DFT results

V-Ru-Cu compound VRuCu₂ [P4/mmm] / DFT-LDA / near-Fermi-level density of states (DOS, window half-width ≈ 0.2 eV) 0.737 states/eV per atom / Fermi velocity averaged over the Fermi surface 3.076 10⁵ m/s
Ti-Co-Pt compound TiCo₂Pt [P4/mmm], -2.25% biaxial strain in the (001) plane / GGA-PBEsol (remark: doubtful: the cells may be in different spin or electronic states, so their differences needn't come from the stated change) / mean atomic volume 12.0 Å³/atom